DFT results

Q: What does DFT (r2SCAN) give for the (100) surface plane of tetragonal Nb2S (P4/nmm, No. 129) (film 8.3 angstroms in thickness)?
A: The γ_surf is 1.96 J m⁻².